Simulation summary

## NdOs₂Al₂B (P4/mmm)
TM results
remark: doubtful: the cell isn't fully relaxed
N(E) within ~0.2 eV of E_F: 1.164 states/eV per atom
spin polarization near the Fermi level: 68.36 %
maximum local spin moment: 3.072 μ_B

## TiMoCN (I4̄m2), in the TiNbCN lattice
vdW-DF3-opt1 results
N(E) within ~0.2 eV of E_F: 0.612 states/eV per atom

## L12 Ni₃Sn (Pm3̄m), uniaxially strained by +1.6% along [001]
r2SCAN+SOC results
N(E) within ~0.2 eV of E_F: 0.666 states/eV per atom
average band velocity magnitude at E_F: 1.495 10⁵ m/s
ΔE vs. the undeformed cell: 1.723 meV/atom
longitudinal stress in uniaxial tension (+) or compression (−): 2.834 GPa

## TaSi₂C₃ (I4̄m2)
hybrid DFT (HSE06) results
N(E) within ~0.2 eV of E_F: 0.296 states/eV per atom

## ZrTe₂ (R3̄m), ε_biax = +0.5% in the (0001) plane
r2SCAN+rVV10 results
N(E) within ~0.2 eV of E_F: 0.200 states/eV per atom
average band velocity magnitude at E_F: 4.091 10⁵ m/s
ΔE vs. the undeformed cell: 0.400 meV/atom
average in-plane stress (tensile positive): 0.438 GPa

## TiRh5 (Cmmm), +2% uniaxial strain along [001], other dimensions held
DFT (r2SCAN) results
N(E) within ~0.2 eV of E_F: 1.049 states/eV per atom
ΔE vs. the undeformed cell: 6.446 meV/atom
longitudinal stress in uniaxial tension (+) or compression (−): 7.226 GPa

## BaCaMo₂N₂ (P4̄m2)
HISS results
N(E) within ~0.2 eV of E_F: 0.304 states/eV per atom

## Nb₃B₄ (Immm)
DFT (r2SCAN) results
N(E) within ~0.2 eV of E_F: 0.283 states/eV per atom

## Ge₂Si₃C₃ (P3m1), +3% [112̄0]/[11̄00] shear strain
DFT (LDA) results
N(E) within ~0.2 eV of E_F: 0.241 states/eV per atom
ΔE vs. the undeformed cell: 4.501 meV/atom
shear component of the stress tensor: 3.584 GPa

## Pt₃IrSi₂ (P4̄m2)
DFT (r2SCAN) results
N(E) within ~0.2 eV of E_F: 0.141 states/eV per atom
shear modulus (VRH average): 96.22 GPa
Hill-averaged Young's modulus: 255.2 GPa
VRH Poisson's ratio: 0.326
isotropic aggregate V_P: 4.947 km/s
shear sound speed (polycrystalline): 2.512 km/s

## SnGe (P63mc)
SCAN results
N(E) within ~0.2 eV of E_F: 0.030 states/eV per atom

## LaYAl₂ (P4/mmm)
LDA (VWN) results
N(E) within ~0.2 eV of E_F: 0.479 states/eV per atom

## In₂SbTe (P4/mmm), in the Sc₂SbTe lattice
hybrid DFT (HSE06) results
N(E) within ~0.2 eV of E_F: 0.208 states/eV per atom
average band velocity magnitude at E_F: 13.82 10⁵ m/s

## Hf₂LiGa (Fm3̄m)
DFT (LDA) results
N(E) within ~0.2 eV of E_F: 0.458 states/eV per atom
average band velocity magnitude at E_F: 3.494 10⁵ m/s

## FeCu₂Ga₄ (I4/mmm), ε_biax = -3% in the (100) plane
DFT (PBEsol) results
N(E) within ~0.2 eV of E_F: 0.483 states/eV per atom
ΔE vs. the undeformed cell: 21.26 meV/atom
average in-plane stress (tensile positive): -8.700 GPa

## La₂Co₂GeSi (P4mm)
hybrid DFT (HSE06) results
remark: doubtful: it relaxed to a cell whose proportions differ from the given one's by over 8%
N(E) within ~0.2 eV of E_F: 0.235 states/eV per atom
spin polarization near the Fermi level: -15.92 %
maximum local spin moment: 1.927 μ_B